{"formula": "substitutional Al on an Mo site at the coincidence interface between tetragonal MoSi2(110) and Ru(0001)", "case": "most stable site, solute coverage 1 per 1.24 nm², surface-cell ratio 7:19, rotation angle 4.2°, Ru strain 1.6% and 1.3%", "xc": "DFT (r2SCAN)", "remark": "an idealized interface, with no sites tried inside the Ru; a lower structure may exist; a lower, rearranged form isn't counted", "nearest Ru neighbor distance of the Al solute [angstrom]": 2.51, "nearest Si neighbor distance of the Al solute [angstrom]": 2.60, "nearest Mo neighbor distance of the Al solute [angstrom]": 3.08, "Al solute charge from Bader analysis [e]": 1.96, "V_Vor(Al solute) [Å³]": 14.1}